Computed values

formula; symmetry; system; theory; remark; result
TiPt4S3Se7; P3m1; I substituting for S (site 1 of 3), 1 in 9; DFT-r2SCAN; -; N(E) within ~0.4 eV of EF 0.264 states/eV per atom
LaYAuSi3; Fmmm; neutral Si interstitial, 24-atom cell; DFT-r2SCAN; -; N(E) within ~0.4 eV of EF 0.306 states/eV per atom
Y2V2O7; Fd-3m; In substituting for V, 1 in 8; DFT-PBEsol; -; "N(E) within ~0.4 eV of EF 0.371 states/eV per atom; spin polarization P close to the Fermi level 94.61 %; net spin magnetization integrated over the cell 6 Bohr magnetons; largest local spin magnetic moment μ_spin 0.933 Bohr magnetons"
ordered Ta0.5Nb0.5Co2; P-6m2; neutral cobalt-site vacancy (site 3 of 3), 36-atom cell; DFT-PBEsol; -; "N(E) within ~0.4 eV of EF 1.406 states/eV per atom; spin polarization P close to the Fermi level -6.13 %; net spin magnetization integrated over the cell 4.086 Bohr magnetons; largest local spin magnetic moment μ_spin 0.680 Bohr magnetons"
Sr2Ti2O5; P4/mmm; neutral carbon interstitial, 36-atom cell; r2SCAN+SOC; -; N(E) within ~0.4 eV of EF 0.259 states/eV per atom
L21 TmPd2In; -; -; N12; -; "N(E) within ~0.4 eV of EF 1.814 states/eV per atom; spin polarization P close to the Fermi level -71.99 %; largest local spin magnetic moment μ_spin 1.300 Bohr magnetons"
VMoMn4; F-43m; neutral vanadium on the molybdenum site, 24-atom cell; r2SCAN+rVV10; -; N(E) within ~0.4 eV of EF 1.361 states/eV per atom
Ti5As3; P63/mcm; -; DFT-r2SCAN; -; N(E) within ~0.4 eV of EF 0.844 states/eV per atom
Sr2CoAuN; P4/mmm; substitutional silver on the gold site, 1 in 6; DFT-r2SCAN; -; N(E) within ~0.4 eV of EF 0.426 states/eV per atom
CoPdZnO4; Imma; substitutional aluminum on the zinc site, 1 in 4; DFT-r2SCAN; -; "N(E) within ~0.4 eV of EF 0.263 states/eV per atom; spin polarization P close to the Fermi level -43.13 %; net spin magnetization integrated over the cell 7.332 Bohr magnetons; largest local spin magnetic moment μ_spin 2.718 Bohr magnetons"
MgYRh; P31m; -; DFT-PBEsol; -; N(E) within ~0.4 eV of EF 0.546 states/eV per atom
PtNi6Sn; P-6m2; neutral nickel-site vacancy (site 1 of 2), 24-atom cell; DFT-HSE06; doubtful: the cells may be in different spin or electronic states, so their differences needn't come from the stated change; "N(E) within ~0.4 eV of EF 0.322 states/eV per atom; spin polarization P close to the Fermi level -16.77 %; net spin magnetization integrated over the cell 13.47 Bohr magnetons; largest local spin magnetic moment μ_spin 0.907 Bohr magnetons"
eta-carbide-type Ti3Cu3O; -; substitutional cadmium on the titanium site, 1 in 12; DFT-r2SCAN; -; N(E) within ~0.4 eV of EF 0.792 states/eV per atom
BaHg2Ga3; P6/mmm; -; optB88-vdW; -; N(E) within ~0.4 eV of EF 0.406 states/eV per atom
YMgZn11; P1; far pair; DFT-PBEsol; -; "N(E) within ~0.4 eV of EF 0.240 states/eV per atom; defect–defect interaction energy (negative if attractive) -0.027 eV"
Nb2AlC MAX phase; P6_3/mmc; substitutional cadmium on the aluminum site, 1 in 8; BEEF-vdW; -; N(E) within ~0.4 eV of EF 0.392 states/eV per atom
δ-Al3Ni2; P-3m1; substitutional ruthenium on the nickel site, 1 in 12; DFT-PBEsol; -; N(E) within ~0.4 eV of EF 0.330 states/eV per atom
Ba2SrCa; P4/mmm; -; DFT-PBEsol; -; N(E) within ~0.4 eV of EF 1.493 states/eV per atom
Mn2AuC; P6_3/mmc; neutral nitrogen interstitial, 32-atom cell; DFT-PBEsol; -; "N(E) within ~0.4 eV of EF 0.646 states/eV per atom; spin polarization P close to the Fermi level -3.80 %; net spin magnetization integrated over the cell 35.02 Bohr magnetons; largest local spin magnetic moment μ_spin 2.227 Bohr magnetons"
YPt5Pd2; Pbam; Au substituting for Pd, 1 in 8; DFT-r2SCAN; -; N(E) within ~0.4 eV of EF 0.944 states/eV per atom
L12 VPd3; -; substitutional germanium on the palladium site, 1 in 24; DFT-PBEsol; doubtful; "N(E) within ~0.4 eV of EF 0.994 states/eV per atom; net spin magnetization integrated over the cell 12.81 Bohr magnetons"
HfCuGaAl; Pmmm; -; DFT (LDA); -; N(E) within ~0.4 eV of EF 0.361 states/eV per atom
TaAu2Cu; P4/mmm; neutral O interstitial, 32-atom cell; DFT-r2SCAN; -; N(E) within ~0.4 eV of EF 0.529 states/eV per atom
SrCa2Ga2; P4/mbm; -; DFT-r2SCAN; doubtful; N(E) within ~0.4 eV of EF 0.693 states/eV per atom